Computed values

trigonal Hf8Zn2C3N3 (P-3m1, No. 164) by r²SCAN -> ρ × λ (worst axis) 155 ×10⁻¹⁶ Ω m²